Calculated properties

Calculations on K<sub>2</sub>BrClF<sub>2</sub> (Cmcm, no. 63) with HSE06 yield a calculated direct band gap of 4.66 eV.